First-principles data

| Formula | Symmetry | Functional | Mean atomic volume [Å^3/atom] |
|---|---|---|---|
| ordered K0.125Na0.875 | Fm-3m, #225 | r²SCAN | 42.0 |